At the transition-state theory on r2SCAN+rVV10 (no better than guessing on published processes) level, the initial uptake of PH3 with no inhibitor on bare Si(100), with buckled dimers (p(2×2)) versus amorphous Si2N2O with 1.7 NH2, 3.4 OH and 3.4 NH per nm² (precursor at 10 Pa) (remark: this method missed its lab check on sticking probabilities; first steps on ideal surfaces, not a film's selectivity; one patch of a glass that a learned potential made; the limits are for a further step that takes 1 s or no time; the slab has a lower form; this approach missed its lab check on selectivity; uptake on bare Si may be too low) shows a log10 relative uptake rate (bare Si vs. Si2N2O, 400 °C, lower limit) of 15.5, a log10 relative uptake rate (bare Si vs. Si2N2O, 500 °C, lower limit) of 12.4, a log10 relative uptake rate (bare Si vs. Si2N2O, 600 °C, lower limit) of 9.5, a high end of the range of log10(rate of uptake on adsorbate-free Si / rate on Si2N2O) at 400 °C of 18.5, a high end of the range of log10(rate of uptake on adsorbate-free Si / rate on Si2N2O) at 500 °C of 17.8 and a high end of the range of log10(rate of uptake on adsorbate-free Si / rate on Si2N2O) at 600 °C of 16.2.